DFT results

HfN in No. 194, spin-orbit: if heavy by the Boltzmann equation for a metal (on r²SCAN's electron-phonon coupling, with PBEsol's spin-orbit correction) => intrinsic (phonon-limited) resistivity ρe-ph at T = 300 K (r²SCAN plus SOC correction, if any) 32.64 μΩ·cm, electron-phonon resistivity at 300 K along the direction of highest conductivity 20.51 μΩ·cm, ρ_max/ρ_min over crystal directions 2.26, r2SCAN electron mean free path at 300 K, including any spin-orbit correction 15.3 nm, Drude relaxation time at 300 K (r2SCAN, with any spin-orbit correction) 24.2 fs, r2SCAN square-wire resistivity ρ (w = 8 nm, T = 300 K, any SOC correction included) 39.4 μΩ·cm
Ni₃Ga₂Ge in No. 191, spin-orbit: if heavy by phonons alone in r²SCAN, at 300 K => intrinsic (phonon-limited) resistivity ρe-ph at T = 300 K (r²SCAN plus SOC correction, if any) 10.13 μΩ·cm, r2SCAN electron mean free path at 300 K, including any spin-orbit correction 11.4 nm
CaMgScN₂ in No. 156, spin-orbit: if heavy by phonons alone in r²SCAN, at 300 K => intrinsic (phonon-limited) resistivity ρe-ph at T = 300 K (r²SCAN plus SOC correction, if any) 22.31 μΩ·cm, r2SCAN electron mean free path at 300 K, including any spin-orbit correction 17.9 nm
Ta₂Si in No. 140, spin-orbit: if heavy by the Boltzmann equation for a metal (on r²SCAN's electron-phonon coupling, with PBEsol's spin-orbit correction) => intrinsic (phonon-limited) resistivity ρe-ph at T = 300 K (r²SCAN plus SOC correction, if any) 39.48 μΩ·cm, electrical resistivity due to phonon scattering at 300 K in the direction of highest conductivity (r²SCAN plus any spin-orbit coupling correction) 30.51 μΩ·cm, resistivity along the most resistive direction divided by that along the least resistive (r²SCAN, any spin-orbit correction included) 1.52, r2SCAN electron mean free path at 300 K, including any spin-orbit correction 6.6 nm, Drude relaxation time at 300 K (r2SCAN, with any spin-orbit correction) 14.5 fs, r2SCAN square-wire resistivity ρ (w = 8 nm, T = 300 K, any SOC correction included) 46.6 μΩ·cm
MgZr₂H₆ in No. 164, spin-orbit: if heavy by phonons alone in r²SCAN, at 300 K => intrinsic (phonon-limited) resistivity ρe-ph at T = 300 K (r²SCAN plus SOC correction, if any) 18.09 μΩ·cm, r2SCAN electron mean free path at 300 K, including any spin-orbit correction 12.0 nm
Sr3N in R-3c, spin-orbit: if heavy by phonons alone in r²SCAN, at 300 K => intrinsic (phonon-limited) resistivity ρe-ph at T = 300 K (r²SCAN plus SOC correction, if any) 20.05 μΩ·cm, r2SCAN electron mean free path at 300 K, including any spin-orbit correction 14.5 nm
Pt₃TeSe₃ in No. 160, spin-orbit: if heavy by the Boltzmann equation for a metal (on r²SCAN's electron-phonon coupling, with PBEsol's spin-orbit correction) => intrinsic (phonon-limited) resistivity ρe-ph at T = 300 K (r²SCAN plus SOC correction, if any) 29.18 μΩ·cm, electron-phonon resistivity at 300 K along the direction of highest conductivity 21.41 μΩ·cm, ρ_max/ρ_min over crystal directions 4.97, r2SCAN electron mean free path at 300 K, including any spin-orbit correction 8.2 nm, Drude relaxation time at 300 K (r2SCAN, with any spin-orbit correction) 14.2 fs, r2SCAN square-wire resistivity ρ (w = 8 nm, T = 300 K, any SOC correction included) 37.6 μΩ·cm
Ir₃Sn₂Ge in No. 189, spin-orbit: if heavy by the Boltzmann equation for a metal (on r²SCAN's electron-phonon coupling, with PBEsol's spin-orbit correction) => intrinsic (phonon-limited) resistivity ρe-ph at T = 300 K (r²SCAN plus SOC correction, if any) 6.39 μΩ·cm, electron-phonon resistivity at 300 K along the direction of highest conductivity 2.33 μΩ·cm, ρ_max/ρ_min over crystal directions 21.45, r2SCAN electron mean free path at 300 K, including any spin-orbit correction 21.7 nm, Drude relaxation time at 300 K (r2SCAN, with any spin-orbit correction) 24.9 fs, r2SCAN square-wire resistivity ρ (w = 8 nm, T = 300 K, any SOC correction included) 4.3 μΩ·cm
Sc6C2O2N in C2/m, spin-orbit: if heavy by phonons alone in r²SCAN, at 300 K => intrinsic (phonon-limited) resistivity ρe-ph at T = 300 K (r²SCAN plus SOC correction, if any) 22.28 μΩ·cm, r2SCAN electron mean free path at 300 K, including any spin-orbit correction 12.8 nm
TaGeSi in No. 107, spin-orbit: if heavy by the Boltzmann equation for a metal (on r²SCAN's electron-phonon coupling, with PBEsol's spin-orbit correction) => intrinsic (phonon-limited) resistivity ρe-ph at T = 300 K (r²SCAN plus SOC correction, if any) 10.15 μΩ·cm, electrical resistivity due to phonon scattering at 300 K in the direction of highest conductivity (r²SCAN plus any spin-orbit coupling correction) 9.10 μΩ·cm, resistivity along the most resistive direction divided by that along the least resistive (r²SCAN, any spin-orbit correction included) 1.45, r2SCAN electron mean free path at 300 K, including any spin-orbit correction 14.1 nm, Drude relaxation time at 300 K (r2SCAN, with any spin-orbit correction) 14.6 fs, r2SCAN square-wire resistivity ρ (w = 8 nm, T = 300 K, any SOC correction included) 27.0 μΩ·cm
LaThAs₂ in No. 123, spin-orbit: if heavy by the Boltzmann equation for a metal (on r²SCAN's electron-phonon coupling, with PBEsol's spin-orbit correction) => intrinsic (phonon-limited) resistivity ρe-ph at T = 300 K (r²SCAN plus SOC correction, if any) 18.75 μΩ·cm, electrical resistivity due to phonon scattering at 300 K in the direction of highest conductivity (r²SCAN plus any spin-orbit coupling correction) 18.53 μΩ·cm, resistivity along the most resistive direction divided by that along the least resistive (r²SCAN, any spin-orbit correction included) 1.02, r2SCAN electron mean free path at 300 K, including any spin-orbit correction 10.8 nm, electron mean free time in the Drude model at 300 K 15.0 fs, r2SCAN square-wire resistivity ρ (w = 8 nm, T = 300 K, any SOC correction included) 33.8 μΩ·cm
HfPd4Al in I4/mmm, spin-orbit: if heavy by the Boltzmann equation for a metal (on r²SCAN's electron-phonon coupling, with PBEsol's spin-orbit correction) => intrinsic (phonon-limited) resistivity ρe-ph at T = 300 K (r²SCAN plus SOC correction, if any) 16.01 μΩ·cm, electron-phonon resistivity at 300 K along the direction of highest conductivity 12.94 μΩ·cm, ρ_max/ρ_min over crystal directions 2.36, r2SCAN electron mean free path at 300 K, including any spin-orbit correction 23.2 nm, Drude relaxation time at 300 K (r2SCAN, with any spin-orbit correction) 29.5 fs, r2SCAN square-wire resistivity ρ (w = 8 nm, T = 300 K, any SOC correction included) 24.8 μΩ·cm